Calculations on HgCd3As2I3 in Pbca, no. 61 with DFT-HSE06 yield an E_form of -0.43 eV/atom.
With r²SCAN+U, we obtain for MnSc2GeO6 in R3, no. 146 an E_form of -2.92 eV/atom.
Calculations on Ta10Sb5As2I in Pm with r²SCAN+rVV10 yield an E_form of -0.22 eV/atom.
With DFT-r2SCAN, we obtain for DyZnGa in P-6m2 an E_form of -0.67 eV/atom.